- Bi2 S6 Ti1 (#43): r2SCAN hole mass (harmonic mean over directions) 0.767 m_e
- ordered W0.5Mo0.5S2 (#160), +3% biaxial strain in the (0001) plane, other dimensions held: PBE+D3(BJ) hole mass (harmonic mean over directions) 0.601 m_e, energy relative to the unstrained cell 26.40 meV/atom, mean in-plane stress, positive in tension 7.951 GPa
- Al2 As5 Ga2 In1 (#8), +1% uniaxial strain along [010]: PBE hole mass (harmonic mean over directions) 0.100 m_e, energy relative to the unstrained cell 0.697 meV/atom, uniaxial stress, positive in tension 0.931 GPa
- Ba2 Hf1 O6 Zr1 (#123): GLLB-SC (remark: doubtful) hole mass (harmonic mean over directions) 1.641 m_e
- Cl6 K2 Sn1 Sr1 (#123): PBE hole mass (harmonic mean over directions) 0.220 m_e
- ordered Ge0.4Si0.6 (#12), +1.2% biaxial strain in the (001) plane: PBEsol (remark: doubtful: the gap is so narrow that the bands may be inverted) hole mass (harmonic mean over directions) 0.160 m_e
- Ge1 Mg1 N1 P1 (#156): PBEsol hole mass (harmonic mean over directions) 0.321 m_e, shear modulus (Hill average) 40.14 GPa, Young's modulus (Hill average) 103.5 GPa, elastic constant C11 173.6 GPa, elastic constant C12 53.32 GPa
- Li4 O6 Ta1 Y1 (#5), +0.8% uniaxial strain along [100]: PBEsol (remark: doubtful) hole mass (harmonic mean over directions) 1.691 m_e
- In1 O4 Sc1 Zn1 (#160), +3% uniaxial strain along [1-100]: LAK hole mass (harmonic mean over directions) 2.094 m_e, energy relative to the unstrained cell 5.329 meV/atom, uniaxial stress, positive in tension 4.637 GPa
- KBiSn2O6 (P4/mmm): PBEsol (remark: doubtful) hole mass (harmonic mean over directions) 1.584 m_e
- W3MoTe8 (P-6m2), +2.4% uniaxial strain along [11-20], other dimensions held: PBE (remark: doubtful) hole mass (harmonic mean over directions) 1.108 m_e
- Ba2 O6 Sn1 Ti1 (#123), -2% biaxial strain in the (110) plane: PBE (remark: doubtful) hole mass (harmonic mean over directions) 1.152 m_e, energy relative to the unstrained cell 11.97 meV/atom